{"compound": "Ba2BiIrO6 (barium bismuth iridium oxide)", "space_group": "R-3, No. 148", "method": "hybrid DFT (HSE06)", "theoretical minimum direct band gap [eV]": 1.31}
{"compound": "HgAu2GeTe3S", "space_group": "Cm", "system": "(010) surface", "method": "r2SCAN+rVV10", "surface energy σ [J m⁻²]": 0.3}
{"compound": "reidite-type hafnium(IV) silicate", "method": "r2SCAN+rVV10", "weighted surface energy γ̄ (Wulff shape) [J m⁻²]": 1.81, "proportion of the equilibrium particle surface occupied by the dominant facet type [%]": 20, "flatness of the equilibrium crystal habit": 1.28, "elongation of the equilibrium crystal shape": 1, "Wadell sphericity of the Wulff polyhedron": 0.952, "formation energy ΔE_f for a 5 nm crystallite [eV atom⁻¹]": -3.317}
{"compound": "ordered TiGe0.5Si1.5", "space_group": "C2221, No. 20", "system": "(101) facet", "method": "DFT-PBEsol", "surface energy σ [J m⁻²]": 1.9}
{"compound": "ordered Mg0.8Hg0.2Se", "space_group": "I-4m2, No. 119", "method": "r2SCAN+rVV10", "elongation of the equilibrium crystal shape": 1, "flatness of the equilibrium crystal habit": 1.9, "proportion of the equilibrium particle surface occupied by the dominant facet type [%]": 41, "weighted surface energy γ̄ (Wulff shape) [J m⁻²]": 0.45, "formation energy ΔE_f for a 5 nm crystallite [eV atom⁻¹]": -1.093, "Wadell sphericity of the Wulff polyhedron": 0.83}
{"compound": "WSb2O6", "space_group": "Fmm2, No. 42", "method": "r2SCAN+rVV10", "magnetic moment [μB/atom]": 0.0}
{"compound": "Pd2S3 (palladium sulfide)", "space_group": "Pmmn, No. 59", "method": "hybrid DFT (HSE06)", "theoretical band gap [eV]": 1.1}
{"compound": "chalcopyrite BeSnAs2", "space_group": "I-42d, No. 122", "method": "the study of doping limits (r2SCAN, against HSE06's band edges)", "n-type dopability limit below the conduction-band minimum (CBM) [eV]": 0.09, "VBM-referenced Fermi energy at the hole-doping limit [eV]": -0.37, "doping limit (lesser of n-type and p-type) [eV]": -0.37}
{"compound": "Nd3Fe3Sc2O12 (neodymium iron scandium oxide)", "space_group": "Ia-3d, No. 230", "method": "r2SCAN+U", "remark": "4f levels left out", "theoretical minimum direct band gap [eV]": 2.94}
{"compound": "Ni7Ir3", "space_group": "C2/m", "method": "DFT (r2SCAN)", "formation energy [eV atom⁻¹]": 0.0}
{"compound": "Na3AlP2 (sodium aluminum phosphide)", "space_group": "Ibam, No. 72", "method": "r2SCAN+rVV10", "G [GPa]": 18, "Young's modulus E [GPa]": 45}
{"compound": "Mn5Si3O12", "space_group": "I41/a", "method": "r2SCAN+U (on a learned potential's structures, which DFT didn't relax again where its forces were small, with any size correction from that potential's own relaxations)", "remark": "here with no correction for the supercell's size", "E_m (H_i, 3D) [eV]": 0.721}